* fluorinated β-Ga2O3 (010) surface with an F coverage of 11.6 nm⁻², ligand transfer F* + SiF3Cl → Cl* + SiF4, which hands Cl to a top Ga atom (originally bonded to 3 F and 2 O), 1.37 nm² cell: r2SCAN+rVV10 (remark: the ligand ends on another atom; the surface is metastable, as it has a lower form) final-state Cl-Ga distance between the intended bonding atoms 3.59 Å